Calculated properties

MgBaAs (P4/nmm); DFT (PBE); enthalpy of formation -0.78 eV atom⁻¹
Ga2I3 (P21/c); r2SCAN+rVV10; enthalpy of formation -0.44 eV atom⁻¹
IrRbGe (Cmcm); DFT (r2SCAN); enthalpy of formation -0.34 eV atom⁻¹
InTlBr4Cl2 (C2/m); r2SCAN+rVV10; enthalpy of formation -0.94 eV atom⁻¹
NiBeF6 (P-1); r2SCAN+rVV10; enthalpy of formation -2.31 eV atom⁻¹
TiNaRbO3 (Cmcm); DFT (r2SCAN); enthalpy of formation -2.67 eV atom⁻¹
Sr4Zn3F14 (P-62m); DFT (r2SCAN); enthalpy of formation -3.53 eV atom⁻¹
Sn17CoSe35F (Cm); r2SCAN+rVV10; enthalpy of formation -0.48 eV atom⁻¹
Cs2Pd4In3 (P-3m1); r2SCAN+rVV10; enthalpy of formation -0.38 eV atom⁻¹
LiMgPdSb (F-43m); r2SCAN+rVV10; enthalpy of formation -0.47 eV atom⁻¹
Ta2Os (P4/nmm); DFT (r2SCAN); enthalpy of formation -0.06 eV atom⁻¹
marcasite-type RuP2; r2SCAN+rVV10; enthalpy of formation -0.70 eV atom⁻¹